Computed values

Compound	System	Method	Remark	Result
amorphous Al42.86N14.29O42.86	chlorine atom occupying a nitrogen site (Cl_N), average over sites	HSE06 hybrid DFT	this method failed its lab check in oxides; a learned potential made the glass; the carrier often lies away from the defect	transition level above valence band (+2/0) 3.46 eV; transition level below conduction band (+2/0) 1.11 eV
amorphous Hf2Si2O5N2	Zr on Hf's site, mean over sites	r2SCAN meta-GGA	the same calculation in HSE06 failed its lab check in oxides; a learned potential made the glass	transition level above valence band (+1/0) 0.12 eV; transition level above valence band (0/-1) 3.15 eV
amorphous Al40O60	rhenium atom occupying an aluminum site (Re_Al), average over sites	HSE06 hybrid DFT	this method failed its lab check; a learned potential made the glass	transition level above valence band (+3/+2) 0.79 eV; transition level below conduction band (+3/+2) 4.68 eV; transition level above valence band (+2/+1) 1.85 eV; transition level below conduction band (+2/+1) 3.61 eV; transition level above valence band (+1/0) 3.54 eV; transition level below conduction band (+1/0) 1.92 eV
amorphous La18.18Hf18.18O63.64	titanium atom occupying a hafnium site (Ti_Hf), average over sites	r2SCAN meta-GGA	the same calculation in HSE06 failed its lab check; a learned potential made the glass	transition level above valence band (+1/0) 0.08 eV; transition level above valence band (0/-1) 3.43 eV; transition level above valence band (-1/-2) 4.17 eV
amorphous Ga2O3	interstitial Cl, mean over sites	HSE06 hybrid DFT	this method failed its lab check; a learned potential made the glass	transition level above valence band (+1/0) 2.02 eV; transition level below conduction band (+1/0) 1.73 eV; transition level above valence band (0/-1) 1.27 eV; transition level below conduction band (0/-1) 2.48 eV; transition level above valence band (+1/-1) 1.64 eV; transition level below conduction band (+1/-1) 2.10 eV
amorphous HfAl2O5	Zr on Hf's site, mean over sites	r2SCAN meta-GGA	the same calculation in HSE06 failed its lab check; a learned potential made the glass	transition level above valence band (+1/0) 0.12 eV; transition level above valence band (0/-1) 4.43 eV
amorphous Sc40O60	carbon atom occupying an oxygen site (C_O), average over sites	HSE06 hybrid DFT	this method failed its lab check; a learned potential made the glass	transition level above valence band (+2/+1) 3.09 eV; transition level below conduction band (+2/+1) 2.40 eV; transition level above valence band (+1/0) 3.30 eV; transition level below conduction band (+1/0) 2.18 eV; transition level above valence band (-1/-2) 3.28 eV; transition level below conduction band (-1/-2) 2.20 eV
amorphous Si40N40O20	copper atom occupying a silicon site (Cu_Si), average over sites	HSE06 hybrid DFT	this method failed its lab check in oxides; a learned potential made the glass	transition level above valence band (0/-1) 0.89 eV; transition level below conduction band (0/-1) 3.80 eV; transition level above valence band (-1/-2) 2.01 eV; transition level below conduction band (-1/-2) 2.68 eV
amorphous HfSiO4	interstitial O, mean over sites	r2SCAN meta-GGA	the same calculation in HSE06 failed its lab check; a learned potential made the glass	transition level above valence band (+1/0) 0.26 eV; transition level above valence band (0/-1) 1.28 eV; transition level above valence band (-1/-2) 1.28 eV; transition level above valence band (0/-2) 1.28 eV
amorphous MgAl2O4	Sb on Al's site, mean over sites	r2SCAN meta-GGA	the same calculation in HSE06 failed its lab check; a learned potential made the glass	transition level above valence band (+2/+1) 1.75 eV; transition level above valence band (+1/0) 1.09 eV; transition level above valence band (0/-1) 4.00 eV; transition level above valence band (+2/0) 1.42 eV
amorphous Ta28.57O71.43	cadmium atom occupying a tantalum site (Cd_Ta), average over sites	r2SCAN meta-GGA	the same calculation in HSE06 failed its lab check; a learned potential made the glass	transition level above valence band (-1/-2) 1.60 eV; transition level above valence band (-2/-3) 0.86 eV; transition level above valence band (-1/-3) 1.23 eV
amorphous Sr20Ti20O60	sulfur atom occupying an oxygen site (S_O), average over sites	HSE06 hybrid DFT	this method failed its lab check; a learned potential made the glass	transition level above valence band (+2/+1) 2.52 eV; transition level below conduction band (+2/+1) 2.29 eV; transition level above valence band (+1/0) 1.53 eV; transition level below conduction band (+1/0) 3.27 eV; transition level above valence band (0/-1) 4.07 eV; transition level below conduction band (0/-1) 0.73 eV
amorphous InGaZnO4	Nb_Ga, site-to-site average	HSE06 hybrid DFT	this method failed its lab check; a learned potential made the glass; only 2 of 6 sites gave a value	transition level above valence band (+2/0) 3.12 eV; transition level below conduction band (+2/0) -0.34 eV
amorphous Zr18.18Al18.18O63.64	hafnium atom occupying a zirconium site (Hf_Zr), average over sites	HSE06 hybrid DFT	this method failed its lab check; a learned potential made the glass; the carrier often lies away from the defect	transition level above valence band (+1/0) 0.79 eV; transition level below conduction band (+1/0) 4.48 eV; transition level above valence band (0/-1) 4.81 eV; transition level below conduction band (0/-1) 0.46 eV
amorphous Si33.33O66.67	manganese atom occupying a silicon site (Mn_Si), average over sites	r2SCAN meta-GGA	the same calculation in HSE06 failed its lab check; a learned potential made the glass	transition level above valence band (+1/0) 0.97 eV; transition level above valence band (0/-1) 3.06 eV; transition level above valence band (-1/-2) 5.41 eV
amorphous Si3N4	interstitial Mg, mean over sites	r2SCAN meta-GGA	the same calculation in HSE06 failed its lab check in oxides; a learned potential made the glass	transition level above valence band (+2/+1) 1.56 eV; transition level above valence band (+1/0) 1.86 eV; transition level above valence band (+2/0) 1.71 eV